Computed values

At the HSE06 on r²SCAN geometries level, an O atom (bonded to 1 In, 1 Ga and 2 Zn; 2.78 Å from the defect) at an O vacancy holding two H (charge +2; as one H on metal and a hydroxyl; the missing O was bonded to 1 In, 1 Ga and 2 Zn; nearest metals Ga at 1.8 Å, Zn at 2.1 Å, In at 2.3 Å, Zn at 2.5 Å and Zn at 3.3 Å) in non-crystalline InGaZnO4 formed by cooling at 270 kelvin per picosecond (remark: such values missed their lab check; a learned potential made the glass; the sign means little, as η is near 1) shows an oxygen-17 quadrupolar coupling C_Q of 3.11 MHz.